Ir3O12Sr5 (P-62m, No. 189), Pt-for-Ir substitution (PtIr), site fraction 1/6 / DFT-r2SCAN / energy of substitution 0.7 eV
Co3MoRu3W (P-6m2, No. 187), Fe-for-Ru substitution (FeRu), site fraction 1/9 / DFT-r2SCAN / energy of substitution 0.7 eV
D022 TaPd3 (I4/mmm), Ir substituting for Ta, 1 in 9 / MS-PBEl (remark: doubtful: it includes the strain energy of another functional's geometry) / energy of substitution 2.5 eV
NTaW (P31m, No. 157), C-for-N substitution (CN) (site 2 of 2), site fraction 1/9 / DFT (LDA) (remark: doubtful: it includes the strain energy of another functional's geometry) / energy of substitution 1.5 eV
BiSb2GaTe6 (P1), As substituting for Te (site 2 of 6), 1 in 18 / r²SCAN+rVV10 (remark: doubtful: the cells may differ in a second way, such as a distortion that only some of them made, so their differences needn't come from the stated change) / energy of substitution 0.5 eV
O6Sr2TiZr (C2/m, No. 12), Ba-for-Sr substitution (BaSr), site fraction 1/6 / MACE-MPA-0 (machine-learned potential) / energy of substitution 0.3 eV
La2Sn2O7 (Fd-3m), Cu substituting for Sn, 1 in 8 / DFT-PBEsol / energy of substitution 5.9 eV
Al3GaRh4 (P4/mmm, No. 123), Au-for-Rh substitution (AuRh), site fraction 1/16 / DFT-HSE06 / energy of substitution 3.0 eV